First-principles data

* Mo(NtBu)2(NMe2)2 adsorbed on amorphous SiO2 with 4.1 OH per nm², molecularly adsorbed at 0.34 per nm²: r²SCAN+rVV10 (remark: one small patch, and a learned potential made the glass; the surface is metastable, as it has a lower form; at best metastable, as a reacted form is lower in r2SCAN+rVV10) length of the shortest O-H···N H-bond, measured from the surface H atom to the acceptor 1.81 Å, largest change in molybdenum-nitrogen bond length on adsorption 0.039 Å, largest change in carbon-nitrogen bond length on adsorption 0.022 Å
* aminated m-HfO₂(001) (3.8 μ-NH₂ nm⁻², 3.8 μ-OH nm⁻²), surface N atom (bonded to 2 H and 2 Hf; level with the surface's top heavy atom; one of 4 alike): r²SCAN+rVV10 (remark: the surface is metastable, as it has a lower form) N–H bond length 1.01 Å, minimum bond distance r_min(N–Hf) 2.20 Å, d_max(N–Hf) 2.30 Å
* amorphous In-Ga-Zn oxide (In:Ga:Zn = 3:1:1), In atom (bonded to 7 O; 2.77 Å from the defect) at interstitial H (charge +1; as a hydroxyl; nearest metals In at 2.4 Å, In at 2.8 Å, Zn at 2.8 Å, In at 2.8 Å and In at 2.9 Å): LAK on r²SCAN geometries (remark: such values missed their lab check, which had only other elements; a learned potential made the glass) indium-115 quadrupolar coupling C_Q -206 MHz
* In-Ga-Zn oxide (amorphous, 2:3:1 metal atomic ratio), In atom (bonded to 5 O at 2.04 to 2.25 Å), sample 2, generated by quenching, no defect introduced: DFT-r2SCAN (remark: such values missed their lab check, which had only other elements; a learned potential made the glass) indium-115 quadrupolar coupling C_Q 156 MHz, asymmetry parameter of the nuclear quadrupole interaction 0.59
* N1 Ta1 (space group P6̄m2), WC-type phase, compressed in the [21̄1̄0] direction under uniaxial stress conditions: DFT-r2SCAN E_strain at 12% compressive strain 408.6 meV atom⁻¹, E_strain at 14% compressive strain 586.3 meV atom⁻¹, E_strain at 16% compressive strain 806.5 meV atom⁻¹, E_strain at 18% compressive strain 1074.8 meV atom⁻¹, E_strain at 20% compressive strain 1397.1 meV atom⁻¹
* electron-induced dipolar dissociation of gaseous NHCl₂ into H⁻ and NCl₂⁺: ωB97M-V//ωB97X-D3(BJ) (remark: not checked against measurements) reaction threshold energy from thermochemistry at 0 K 12.61 eV
* H-covered GaN(0001), strained by −3.0% in its plane, reaction H* + H* → H2(g) (recombinative desorption) at two neighbouring top atoms (Ga-H and Ga-H), three out of four top-layer atoms carry H, 0.99 nm² simulation cell: ωB97M-V//r²SCAN+rVV10 (remark: not checked against measurements) ΔE to the non-interacting products (reaction energy) 2.72 eV, ΔE(ads. products), pre-desorption reaction energy 2.47 eV, energy of desorption of the gaseous product 0.25 eV
* amorphous Ga-Zn-O with Ga:Zn = 5:1, Ga atom (neighbours O at 1.81, 1.82 and 1.87 Å; nearest metal Ga at 2.80 Å; 1.83 Å from the defect) with the most spin in its sphere at an O vacancy holding one H (charge 0; as H on metal; the missing O was bonded to 2 Ga and 1 Zn; nearest metals Ga at 1.7 Å, Ga at 1.8 Å, Zn at 2.4 Å, Ga at 2.9 Å and Ga at 3.1 Å): DFT-r2SCAN (remark: not checked against measurements; a learned potential made the glass; this method's Ga and In couplings were 30 to 70% too small in two measured radicals; the isotropic part lacks core polarization; this form is never the stable one in HSE06) A_iso(⁶⁹Ga) 1127 MHz, ⁶⁹Ga hyperfine tensor eigenvalue closest to zero 1056 MHz, intermediate-magnitude principal value of the ⁶⁹Ga hyperfine tensor 1057 MHz, gallium-69 principal hyperfine parameter A of largest magnitude 1267 MHz
* reaction SiCl* + H* → HCl* + Si* on Si-terminated hexagonal MoSi2(10-11): harmonic transition-state theory on RPBE//rev-vdW-DF2 log10 of the forward rate coefficient in s⁻¹ per surface site at 200 °C, for unit coverages of the reactants -4.5, log10 of the forward rate coefficient in s⁻¹ per surface site at 300 °C, for unit coverages of the reactants -1.4, log10 of the forward rate coefficient in s⁻¹ per surface site at 400 °C, for unit coverages of the reactants 0.7, common logarithm of the rate constant of the back reaction in s⁻¹ per site, at 300 °C and unit coverages 7.4
* nitrogen–bismuth neutral-atom pair in isolation, lowest of the calculated electronic states: scalar-relativistic r²SCAN ΔE from the lowest to the next-lowest electronic configuration found at R = 0.5 Å 0.53 eV, ΔE from the lowest to the next-lowest electronic configuration found at R = 0.7 Å 0.20 eV, ΔE from the lowest to the next-lowest electronic configuration found at R = 0.9 Å 0.57 eV, ΔE from the lowest to the next-lowest electronic configuration found at R = 1 Å 0.46 eV, ΔE from the lowest to the next-lowest electronic configuration found at R = 1.1 Å 0.35 eV
* the aqueous cleavage of the Si-N bond of Si(OH)F2-NHSiH3 (a cluster model of silicon nitride) by HF, 3 further explicit waters, etchant at 1 mol/L, associative path: LC-ωPBE-D3(BJ)/SMD//B3LYP-D4 (remark: this method missed its lab check) Gibbs free energy of the reactant complex relative to the separated reactants at 25 °C 21.9 kJ/mol, G_rel of the 1st TS (Si–F formation with 2-fold H transfer, 25 °C, separated reactants as reference) 36.7 kJ/mol, Gibbs free energy of the first intermediate (adduct) relative to the separated reactants at 25 °C 8.5 kJ/mol, TS2 free energy referenced to the free reactants (H-transfer step, T = 25 °C) 14.4 kJ/mol, Gibbs free energy of the second intermediate (adduct) relative to the separated reactants at 25 °C -16.1 kJ/mol, ΔG of the product complex vs. separated reactants (25 °C) -41.9 kJ/mol
* wurtzite AlN with Zn on 25% of the cation sites and Si on 25% of the cation sites, stress-free, one quasi-random Al24Zn12Si12N48 cell: DFT-PBEsol longitudinal acoustic velocity along c (open circuit) 9.78 km s⁻¹
* O at a subsurface interstitial site of the Al/Ir-terminated IrAl(110) surface, 2.0 O nm⁻², minimum-energy subsurface site no deeper than 2.15 Å: BEEF-vdW on rescaled rev-vdW-DF2 geometries (remark: the same calculation in rev-vdW-DF2 missed its lab check on pure metals) ΔE_abs of O vs. gas-phase H₂O − H₂ (negative = exothermic) 3.22 eV, energy relative to the adsorbed state O* 3.54 eV
* gas-phase dissociative ionization e⁻ + SnEt3 → SnEt2⁺ + C2H5 + 2 e⁻: PBE0-D3(BJ)//ωB97X-D3(BJ) (remark: not checked against measurements) reaction threshold energy from thermochemistry at 0 K 8.77 eV
* gaseous GeCl3(OPh)⁺, doublet, cation of: trichloro(phenoxy)germane: ωB97X-D3(BJ) Hirshfeld spin population on the phenoxo ligand 0.98
* amorphous Si₃N₄ with areal densities of 4.3 × 10¹⁴ NH₂/cm² and 4.3 × 10¹⁴ NH/cm², surface N atom (bonded to 3 Si, and to Hf of the adsorbate; 1.5 Å below the adsorbate-free surface's top heavy atom) beside intact adsorbed HfF4, θ = 0.86 nm⁻²: HSE06 ΔSCF on r²SCAN+rVV10 geometries (remark: its lab check passed, but had no case like this; one small patch, and a learned potential made the glass; the surface is metastable, as it has a lower form) BE(N 1s) relative to E_vac of the surface prior to adsorption (single-line experimental calibration) 401.96 eV, nitrogen 1s core-electron binding energy shift (ΔCEBE) from the same level in the substrate 0.89 eV
* the gas-phase dissociative electron attachment e⁻ + RuFCl3 → RuFCl2 + Cl⁻: CCSD(T)//ωB97X-D3(BJ) (remark: not checked against measurements; some of this molecule's thresholds have a large triples correction; a ground state's spin is unsure) reaction threshold energy from thermochemistry at 0 K -1.27 eV
* hcp Ru, Ti-vacancy complex (Ti_{Ru}–V_{Ru}), at the global minimum of its migration energy profile: DFT-PBEsol (remark: a rival form or path lies close; this method missed its lab check) relaxation volume ΔV_rel -2.3 Å^3
* reaction CpH* → (Cp)* + H* on Si-terminated TiSi(210) (axes b < c < a): harmonic transition-state theory on optB88-vdW//rev-vdW-DF2 (remark: the same calculation in rev-vdW-DF2 missed its lab check on barriers; the saddle is mainly another motion than the bond's breaking) 200 °C forward rate constant, log10(k/s⁻¹) 10.2, 300 °C forward rate constant, log10(k/s⁻¹) 10.7, 400 °C forward rate constant, log10(k/s⁻¹) 11.1, common logarithm of the rate constant of the back reaction in s⁻¹ per site, at 300 °C and unit coverages 3.6, log10 of the reaction probability per incident gas molecule at 300 °C -0.1
* CH₃C(O)CHC(CH₂)O* dissociation into CH₃C(O)CHCCH₂* + O* on ScSi(010) (Sc/Si termination, c < a < b setting): RPBE//rev-vdW-DF2 (remark: the program warned about an electronic state) activation energy from the adsorbed reactant 1.56 eV
* O vacancy with added F near the amorphous SiO₂/amorphous InGaZnO₄ interface (model 2), a-SiO₂ side of interface 1, d = 1.7 Å: DFT-r2SCAN (remark: one site in one model; includes a wider rearrangement of the stack; a nearby site is lower; a lower state of another sort isn't counted; not checked against measurements) binding energy with respect to atomic F (positive = exothermic binding) at EF = EV of amorphous InGaZnO₄ 4.97 eV, binding energy Eb referenced to an isolated F atom, positive for a bound state, for the Fermi level at the middle of the amorphous InGaZnO₄ band gap 5.73 eV
* Bi atom inserted into amorphous Ta₂N, atom relaxed after insertion at the largest voids, unweighted mean over sites: DFT-r2SCAN (remark: this method missed its lab check; a learned potential made the glass; the glass settled further at some sites; single hops understate the barrier to diffusion) lowest single-hop migration barrier 2.70 eV, saddle-point energy of the lowest-barrier hop relative to bulk Bi 3.79 eV
* Mg atom inserted into amorphous Ta₅₀Si₂₀N₃₀, atom relaxed after insertion at the largest voids, unweighted mean over sites: PBEsol on r²SCAN geometries (remark: not checked against measurements; a learned potential made the glass) dissolution energy relative to bulk Mg 0.80 eV
* amorphous InGaZnO4 of low density (5.53 g/cm³), O atom (bonded to 1 In, 1 Ga and 1 Zn; 2.54 Å from the defect) at an O vacancy (charge +2; the missing O was bonded to 2 In and 1 Ga; nearest metals In at 2.2 Å, Ga at 2.3 Å, In at 2.4 Å, In at 3.3 Å and Ga at 3.6 Å): LAK on r²SCAN geometries (remark: such values missed their lab check; a learned potential made the glass) C_Q(¹⁷O) 3.62 MHz